## Ta$_4$Re$_2$MoIr (No. 47)
DFT-HSE06 results
bulk modulus: 292 GPa

## SrBaCaNSb (Pmmm)
vdW-DF2 results
bulk modulus: 43 GPa

## TiTa$_2$W$_8$ (No. 12)
DFT-PBEsol results
bulk modulus: 278 GPa

## YCuHf$_2$N$_4$ (No. 63)
PET-OMAD-S (machine-learned potential) results
bulk modulus: 212 GPa

## Ba$_2$Au$_4$AlGe$_3$ (No. 115)
DFT-PBEsol results
bulk modulus: 78 GPa

## Cs$_2$Rb$_2$AgAu$_3$S$_2$Se$_2$ (No. 1)
PET-MAD-S 1.6 (machine-learned potential) results
bulk modulus: 15 GPa

## ZrTi$_3$Fe$_2$As$_3$ (No. 38)
PET-OMat-S (machine-learned potential) results
bulk modulus: 137 GPa

## Hf$_2$AlB$_6$ (No. 191)
DFT-PBEsol results
bulk modulus: 241 GPa

## Ta$_4$Mo$_3$ (No. 166)
EAM (force field) results
bulk modulus: 214 GPa

## Mn4NiAuN2 (P-6m2)
DFT-PBEsol results
bulk modulus: 220 GPa

## Na$_2$ZnSnS$_4$ (No. 121)
DFT-PBEsol results
bulk modulus: 41 GPa

## Mg$_4$Ag$_5$AuInHg (No. 10)
DFT-PBEsol results
bulk modulus: 83 GPa